Calculated properties

r2SCAN+rVV10 gives C16H11ClO2 (space group P-1, No. 2) a number of electrons in occupied 3p states per Cl atom of 5.1 and an occupied Cl 3p band center relative to the valence band maximum of -3.23 eV.
DFT (r2SCAN) predicts that LaY2Mg3Ir2Pd (space group Amm2, No. 38) has an optical absorption per unit volume of a small spherical particle in water between 400 and 700 nm of 16 μm²/μm³ and an optical absorption per unit volume of a small spherical particle in water between 700 and 1350 nm of 5.1 μm²/μm³.
r2SCAN+rVV10 shifted to the HSE06 gap gives Rb4Y3UTe8 (space group R-3m, No. 166) a long-wavelength refractive index of 2.41, a high-frequency relative permittivity of 5.81, a RI at 589 nm of 2.39, an optical anisotropy Δn in the long-wavelength limit of 0.182, an optical anisotropy Δn (589 nm) of 0.047 and a photon energy at which the direct absorption coefficient reaches 1 μm⁻¹ of 1.36 eV.
r2SCAN+U gives Li4MnCr3O8 (space group C2/m, No. 12) a largest on-site spin moment (sphere-integrated) of 3.34 μ_B.
r2SCAN+rVV10 gives Cs2PdRh2S4 (space group Fmmm) a largest on-site spin moment (sphere-integrated) of 0.67 μ_B and an energy of the lowest competing magnetic order relative to the lowest altermagnetic order of -80 meV per magnetic atom.
r2SCAN+rVV10 gives Na3Tl3GeI8 (space group R-3m, No. 166) a cell volume per atom of 38.7 Å3/atom.
r2SCAN+rVV10 shifted to the HSE06 gap predicts that ordered K0.5Na0.5TlI2 (space group P2/m, No. 10) has a n_b(589 nm) of 2.15, a real part of the refractive index for E ∥ a at 589 nm of 2.15 and a refractive index at 589 nm normal to the ab plane of 2.19.
DFT (r2SCAN) gives the 121Sb Mössbauer parameters of Cu9SbAs2S12 (space group I-42m, No. 121) a Sb isomer shift δ (vs. InSb) of -0.71 mm/s, a signed quadrupole coupling constant (QCC) of Sb of 0.07 mm/s, a zz component of the Sb electric-field-gradient tensor in its principal axis system of -0.163 ×10²¹ V/m² and a Sb-site field-gradient asymmetry parameter of 0.00.
r2SCAN+rVV10 predicts that Cu6I5Cl (space group P3m1, No. 156) has an avg. Bader vol. (Cu) of 14.2 Å3, an avg. Bader vol. (I) of 37.3 Å3 and an avg. Bader vol. (Cl) of 27.7 Å3.
r2SCAN shifted to the HSE06 gap gives PdAlCr4S8 (space group I-4m2, No. 119) a long-wavelength refractive index of 3.06, a high-frequency relative permittivity of 9.38, a RI at 589 nm of 3.66, an optical anisotropy Δn in the long-wavelength limit of 0.149, an optical anisotropy Δn (589 nm) of 0.118 and a photon energy at which the direct absorption coefficient reaches 1 μm⁻¹ of 1.40 eV.
DFT (r2SCAN) gives Ba3PdAu (space group C2/m, No. 12) a resistivity–mean free path product along the worst axis of 34.0 ×10⁻¹⁶ Ω m².
DFT (r2SCAN) gives La5PtAg4 (space group P4/mmm) a bulk modulus of 60 GPa.
DFT (r2SCAN) gives Sc4FeAu (space group C2/c) a N(E_F) with SOC of 0.81 per eV per atom.
DFT (r2SCAN) predicts that BaPdP2 (space group Cmcm, No. 63) has a color coordinate L* of 71, a redness (a*) of 6, a b* of 13 and a C* value in CIELAB color space of 14.
DFT (r2SCAN) predicts that the 121Sb Mössbauer spectrum of Pd8Sb2S (space group C2/m) has a Sb isomer shift δ (vs. InSb) of 1.74 mm/s, a signed quadrupole coupling constant (QCC) of Sb of -1.81 mm/s, a zz component of the Sb electric-field-gradient tensor in its principal axis system of 4.13 ×10²¹ V/m² and a Sb-site field-gradient asymmetry parameter of 0.00.
r2SCAN+rVV10 shifted to the HSE06 gap gives BaSrAuP (space group F-43m, No. 216) a long-wavelength refractive index of 3.90, a high-frequency relative permittivity of 15.2, a RI at 589 nm of 3.04, a photon energy at which the direct absorption coefficient reaches 1 μm⁻¹ of 1.33 eV, a calculated absorption onset relative to the band gap of 0.37 eV and a photon energy at which the direct absorption coefficient reaches 10 μm⁻¹ of 1.37 eV.
r2SCAN+U gives Mn2(CO3)3 (space group P1, No. 1) an effective electron mass at 13° to the [1−1−1] direction of 2.1 m_e, an effective electron mass at 21° to the a* axis of 2.7 m_e and an effective electron mass at 15° to the [01−1] direction of 3.3 m_e.
DFT (r2SCAN) predicts that BaRhF6 (space group R-3, No. 148) has an average Bader charge of Ba of 1.79 e, an average Bader charge of Rh of 2.01 e and an average Bader charge of F of -0.63 e.
DFT (r2SCAN) gives La3Ir2Ga3 (space group Cmcm, No. 63) a density of states at the Fermi level of 0.72 per eV per atom.
DFT (r2SCAN) gives Os2Si3 (space group Pbcn) a number of electrons in occupied 5d states per Os atom of 7.3, an occupied Os 5d band center relative to the valence band maximum of -3.11 eV, a number of electrons in occupied 3p states per Si atom of 2.6 and an occupied Si 3p band center relative to the valence band maximum of -4.41 eV.
DFT (r2SCAN) gives TiVCP (space group P63mc, No. 186) a bulk modulus of 215 GPa.
r2SCAN+rVV10 gives C4H8N2O2 (space group Pbca, No. 61) an energy separation ΔE to the next valence band of 0.00 eV.
DFT (r2SCAN) predicts that Cu6GaSi (space group Pmm2, No. 25) has a calculated band gap of 0.00 eV.
DFT (r2SCAN) predicts that Ra2LaSbO6 (space group Fm-3m, No. 225) has an electron band mass of 0.40 m_e.